- RuNi2Cu (space group P-6m2), (11-20) surface, 7.7 Å film: r²SCAN (remark: doubtful: it includes the strain energy of another functional's geometry) γ<sub>surf</sub> 2.51 J/m^2
- orthorhombic Au1 Ga1 Se2(010) (space group Pna2<sub>1</sub>), 4.3-Å-thick slab: SevenNet-0+D3(BJ) (machine-learned potential) γ<sub>surf</sub> 0.18 J/m^2
- monoclinic Fe1 Ga1 Pt3(100) (space group C2/c), 6.5-Å-thick slab: PET-OMat-S (machine-learned potential) γ<sub>surf</sub> 1.32 J/m^2
- cubic Al1 Cu1 Hf1 Ir1(110) (space group F-43m), 4.4-Å-thick slab: r²SCAN γ<sub>surf</sub> 1.81 J/m^2
- orthorhombic Ca2 Cd1 Pt2(010) (space group Immm), 11.6-Å-thick slab: r²SCAN+SOC (remark: doubtful: it includes the strain energy of another functional's geometry) γ<sub>surf</sub> 1.11 J/m^2
- trigonal Co2 Mo1 Rh1(11-20) (space group P3m1), 4.0-Å-thick slab: SevenNet-l3i5 (machine-learned potential) γ<sub>surf</sub> 2.32 J/m^2
- orthorhombic Co2 Sn1 Zr2(100) (space group Cmmm), 5.8-Å-thick slab: rev-vdW-DF2 (remark: doubtful: it includes the strain energy of another functional's geometry) γ<sub>surf</sub> 2.00 J/m^2
- cubic Al12 Cr1(001) (space group Im-3), 3.7-Å-thick slab: rMS-RPBEl (remark: doubtful: it includes the strain energy of another functional's geometry) γ<sub>surf</sub> 1.13 J/m^2
- tetragonal Fr1 Li1 Mg1 Te2(100) (space group I-4m2), 11.5-Å-thick slab: r²SCAN+D3(BJ)-ATM γ<sub>surf</sub> 0.54 J/m^2
- AuSn3Sb (space group P21/c), (001) surface, 5.9 Å film: PBEsol γ<sub>surf</sub> 0.39 J/m^2
- CaIrSn (space group P4/nmm), (100) surface, 8.8 Å film: WC (remark: doubtful: it includes the strain energy of another functional's geometry) γ<sub>surf</sub> 0.96 J/m^2
- hexagonal Al2 Ca1 Pd4 Y1(11-20) (space group P-6m2), 6.5-Å-thick slab: r²SCAN γ<sub>surf</sub> 1.29 J/m^2
- fluorite-type NiSi<sub>2</sub>(311), 14.6-Å-thick slab: optPBE-vdW (remark: doubtful: it includes the strain energy of another functional's geometry) γ<sub>surf</sub> 1.18 J/m^2
- monoclinic Hf2 Te1(100) (space group C2/m), 15.1-Å-thick slab: PBEsol γ<sub>surf</sub> 0.93 J/m^2
- tetragonal ordered Cd<sub>0.2</sub>Zn<sub>0.8</sub>O(100) (space group I-4), 3.7-Å-thick slab: r²SCAN γ<sub>surf</sub> 1.85 J/m^2
- perovskite ScCrO<sub>3</sub>(001), 5.0-Å-thick slab: PET-OMat-S+D3(BJ) (machine-learned potential) (remark: not the ground state) γ<sub>surf</sub> 1.96 J/m^2
- tetragonal Ga1 Na1 O2(110) (space group I-42d), 5.5-Å-thick slab: HSE06 γ<sub>surf</sub> 1.14 J/m^2
- orthorhombic Ba1 Mg5 Pt2(010) (space group Immm), 4.1-Å-thick slab: HSE06 (remark: doubtful: it includes the strain energy of another functional's geometry) γ<sub>surf</sub> 0.76 J/m^2
- cubic Br6 Cs2 Ge1(110) (space group Fm-3m), 7.5-Å-thick slab: r²SCAN γ<sub>surf</sub> 0.12 J/m^2
- chalcopyrite ZnSiSb<sub>2</sub>(110), 10.7-Å-thick slab: r²SCAN+D4 γ<sub>surf</sub> 0.73 J/m^2
- cubic Ir1 P1 Te1(001) (space group P2<sub>1</sub>3), 15.1-Å-thick slab: TPSS (remark: doubtful: it includes the strain energy of another functional's geometry) γ<sub>surf</sub> 1.16 J/m^2
- HfSn2SiO8 (space group Immm), (010) surface, 9.8 Å film: r²SCAN γ<sub>surf</sub> 1.15 J/m^2
- orthorhombic Cd1 Pb2 Se1 Te2(010) (space group Imm2), 6.2-Å-thick slab: LDA (remark: doubtful: it includes the strain energy of another functional's geometry) γ<sub>surf</sub> 0.21 J/m^2
- hexagonal C1 Sc1 Se1 Y1(11-20) (space group P6<sub>3</sub>mc), 9.0-Å-thick slab: SOGGA (remark: doubtful: it includes the strain energy of another functional's geometry) γ<sub>surf</sub> 1.50 J/m^2